DFT results

## trigonal CdSnSb$_{2}$ (P3m1), at a pressure of 3 GPa
DFT (r2SCAN) results
density of states within about 0.2 eV of the Fermi level: 0.204 states/eV per atom
mean Fermi velocity: 3.397 10⁵ m/s

## tetragonal Pb$_{3}$ZnSnS$_{5}$ (I4mm)
DFT (PBEsol) results
volume: 24.0 Å³ per atom

## hexagonal GaTe (P6$_{3}$/mmc), in the GaSe lattice
PBE+D3(BJ) results
lowest optical phonon at the zone centre (negative if imaginary): 34.29 cm⁻¹

## CaMg3H8 (Immm), at 1.5 GPa
DFT (PBEsol) results
lattice constant a: 6.320 Å
lattice constant b: 6.278 Å
lattice constant c: 6.581 Å
density: 1.540 g/cm³
mean distance to the nearest neighbour: 1.936 Å
shortest distance from H to its first shell of neighbours: 1.879 Å